Computed values

[hybrid DFT (HSE06)] TaV3Ga4 (Cm): ΔHf = -0.27 eV atom⁻¹